surface reaction cyclo[CH<sub>2</sub>CH<sub>2</sub>CH<sub>2</sub>CH<sub>2</sub>CHCH](ads) → cyclo[CH<sub>2</sub>CH<sub>2</sub>CH<sub>2</sub>CHCHCH](ads) + H(ads) on Ru(10-15); harmonic transition-state theory on RPBE//rev-vdW-DF2; log10 of the forward rate coefficient in s⁻¹ at 200 °C 12.8; log10 of the forward rate coefficient in s⁻¹ at 300 °C 12.8; log10 of the forward rate coefficient in s⁻¹ at 400 °C 12.9; log10 of the reverse rate coefficient in s⁻¹ per surface site at 300 °C, for unit coverages of the reacting species 7.8; log₁₀ of the surface reaction probability per collision from the gas phase at 300 °C 0.0
electron ionization of gaseous MgCl with loss of a neutral chlorine atom to leave Mg⁺ + 2e⁻; ωB97M-V//ωB97X-D3(BJ) (remark: not checked against measurements); reaction threshold energy from thermochemistry at 0 K 10.75 eV
clean (111)-oriented platinum surface, one impact of a neutral 6.8 eV Xe atom, 30° off-normal incidence, aimed along a line 1.24 Å from one top-layer Pt atom and 1.32 Å from another, substrate temperature 0 K, depths relative to the highest substrate atom, negative above it; r2SCAN molecular dynamics (remark: one trajectory, not a mean); substrate kinetic energy E<sub>k</sub> at 1.3 fs 0.00 eV; substrate kinetic energy E<sub>k</sub> at 24 fs 0.00 eV; substrate kinetic energy E<sub>k</sub> at 44.4 fs 0.00 eV; substrate kinetic energy E<sub>k</sub> at 64.9 fs 0.00 eV; substrate kinetic energy E<sub>k</sub> at 87.6 fs 0.45 eV; substrate kinetic energy E<sub>k</sub> at 93 fs 0.97 eV
amorphous multicomponent oxide with In, Ga and Zn cations in a mole ratio of 1:3:6, Zn atom (neighbours O at 1.92, 1.95 and 2.00 Å; nearest metal Zn at 2.93 Å; 1.85 Å from the defect) at an O vacancy (charge +1; the missing O was bonded to 1 Ga and 3 Zn; nearest metals Ga at 1.8 Å, Zn at 1.9 Å, Zn at 2.1 Å, Zn at 2.6 Å and Zn at 3.3 Å); HSE06 on r2SCAN geometries (remark: a learned potential made the glass; this form is never the stable one in HSE06); s-like net spin within the atom's PAW radius 0.032 electrons; on-site p spin magnetisation within the PAW radius 0.039 electrons; d spin density integrated over the atom's PAW sphere 0.009 electrons
isolated He⁰–La⁰ atom pair, for the lowest-energy unrestricted determinant found; scalar-relativistic CCSD(T) (remark: unlike r2SCAN's); number of unpaired electrons (n<sub>α</sub> − n<sub>β</sub>) at r = 1.4 Å 1; number of unpaired electrons (n<sub>α</sub> − n<sub>β</sub>) at r = 1.5 Å 1; number of unpaired electrons (n<sub>α</sub> − n<sub>β</sub>) at r = 1.6 Å 1; number of unpaired electrons (n<sub>α</sub> − n<sub>β</sub>) at r = 1.8 Å 1; number of unpaired electrons (n<sub>α</sub> − n<sub>β</sub>) at r = 2 Å 1; number of unpaired electrons (n<sub>α</sub> − n<sub>β</sub>) at r = 2.2 Å 1
amorphous InGaZnO4 (cooled at 3 K/ps), Zn atom (bonded to 4 O; 3.21 Å from the defect) at an O vacancy (charge 0; the missing O was bonded to 1 Ga and 2 Zn; nearest metals Zn at 1.5 Å, Ga at 1.7 Å, Zn at 1.9 Å, Zn at 3.2 Å and Zn at 3.5 Å); r²SCAN (remark: such values missed their lab check; a learned potential made the glass); electric quadrupole interaction constant C_Q(⁶⁷Zn) -29.2 MHz; asymmetry η<sub>Q</sub> of the quadrupole coupling tensor 0.65
NbI<sub>4</sub>⁻(g) → NbI<sub>3</sub>⁻(g) + I(g); ωB97M-V//ωB97X-D3(BJ) (remark: not checked against measurements; unsure, as CCSD(T) disagrees); reaction energy for dissociation at 0 K 3.10 eV
h-BN on monolayer MoS2, N atom (bonded to 3 B at 1.44 Å; 5.1 Å into the h-BN from the interface) in a stack; PBEsol ΔSCF on HSE06+D3(BJ) geometries (remark: atoms' shifts narrowly missed their lab check; one small model of the interface); core-level N 1s binding-energy shift (relative to the mean line inside the h-BN) 0.00 eV; initial-state part of the N 1s shift (relative to the mean line inside the h-BN) 0.00 eV; final-state (screening) part of the N 1s shift (relative to the mean line inside the h-BN) 0.00 eV
reaction Mo((CH3)3CN)2(N(CH3)2)2* → Mo((CH3)3CN)2(CH3NCH2)(N(CH3)2)* + H* on Mo(321); harmonic transition-state theory on optB88-vdW//rev-vdW-DF2 (remark: the same calculation in rev-vdW-DF2 missed its lab check on barriers; only an estimate, as no saddle converged; further bonds break past the saddle); log10 of the forward rate coefficient in s⁻¹ at 200 °C 7.5; log10 of the forward rate coefficient in s⁻¹ at 300 °C 8.3; log10 of the forward rate coefficient in s⁻¹ at 400 °C 8.9; log10 of the reverse rate coefficient in s⁻¹ per surface site at 300 °C, for unit coverages of the reacting species -3.7; log₁₀ of the surface reaction probability per collision from the gas phase at 300 °C 0.0
wurtzite GaN, Se on the N site, charge state +1, free-carrier scattering neglected, defect concentration 1 × 10²⁰ cm⁻³, directionally averaged; r2SCAN + T-matrix and Boltzmann transport (remark: this method missed its lab check on dopants that give free carriers; the defect's scattering is probably a little low); lattice thermal conductivity reduction at 300 K 49 %; additional thermal resistivity at 300 K 4.0 m K/kW
fcc Ir(111) / ≈20 Å melt-quenched a-TaN / fcc Ir(111), mean of 3 small samples, listed from the bottom up, close-packed rows parallel, the two leads aligned; r²SCAN (remark: this method missed its lab check; a learned potential made the glass); lowest unrelaxed work of separation among the cuts 3.85 J m⁻²; relaxed W<sub>sep</sub>, weakest rigid-cut plane 3.56 J m⁻²
the gas-phase dissociative electron attachment e⁻ + Zr(SiMe3)Cl3 → Zr(SiMe3)Cl2 + Cl⁻; r2SCAN-D4//ωB97X-D3(BJ) (remark: not checked against measurements); reaction threshold energy from thermochemistry at 0 K 1.73 eV